[DFT (PBEsol)] BaCdAsF [P4/nmm, no. 129]: calculated smallest direct gap = 0.898 eV
[DFT (PBE)] (11-20)-oriented ZnHg2S2Se surface [P3m1, no. 156], thickness t = 4.2 Å: average nearest-neighbor distance = 2.419 Å, slab thickness between the outermost nuclei = 2.913 Å, shortest nearest-neighbor distance = 2.270 Å
[PET-OMat-S (machine-learned potential)] YPdAl [P31m, no. 157], Li-for-Pd substitution (LiPd) (9-fold site), 1-in-9 replacement (remark: doubtful: it relaxed to a cell whose proportions differ from the given one's by over 8%): substitution energy = 2.1 eV
[DFT (PBE)] half-Heusler TiNiSi (remark: doubtful): one-third of the trace of the high-frequency dielectric tensor = 21.66, n∞ (orientational average) = 4.655
[DFT (PBEsol)] Sc2Ge2S5, As substituting for S (next to 3 Sc) in a sheet, 1 in 20: lattice parameter a = 3.726 Å, out-of-plane distance between the outermost atoms = 12.22 Å, average of the 3 shortest interatomic distances from the doping site = 2.581 Å, change in the in-plane area per atom = -0.140 %
[DFT (PBE)] (001)-oriented PdAu surface [P2/m, no. 10], thickness t = 11.5 Å (remark: doubtful: it includes the strain energy of another functional's geometry): γ_surf = 1.1 J m-2
[DFT (PBE)] SrAg2, (110) film, ca. 8 Å thick: work function = 3.2 eV
[DFT (PBEsol)] ThRhSi3 [I4mm]: volume = 17 Å3/atom
[DFT (PBEsol)] Sr2RuNbO6 [I4/m, no. 87] (remark: without LO-TO splitting): highest-frequency Γ mode without LO–TO splitting = 799 cm⁻¹
[PBE+D3(BJ)] NbSSe [Pm], neutral Se-on-S antisite (site 2 of 2), 36-atom cell, from the pure elements (remark: doubtful: it relaxed to a cell whose proportions differ from the given one's by over 8%): E_form = 0.5 eV
[RPBE] (10-10)-oriented C14 ScMn2 surface [P63/mmc, no. 194], thickness t = 4.2 Å (remark: doubtful): work function = 2.5 eV
[r2SCAN+rVV10] GeBi2Se2Te2 [R3m, no. 160] (remark: doubtful: it includes the strain energy of another functional's geometry): formation enthalpy = -0.2 eV per atom